## VMnB2 (Amm2)
r²SCAN results
net magnetic moment μ: 0.53 Bohr magnetons per atom

## TaAl12, (001) film, about 8 Å thick, with Ti for the outermost Al
PBE results
net magnetic moment μ: 0.28 Bohr magnetons per atom

## Co3Ru (P63/mmc), (0001) surface, 8.0 Å film
PBEsol results
remark: doubtful
net magnetic moment μ: 1.19 Bohr magnetons per atom

## europium digermanide (#191), (11-20) surface, 11.0-Å-thick slab
PBE results
net magnetic moment μ: 2.33 Bohr magnetons per atom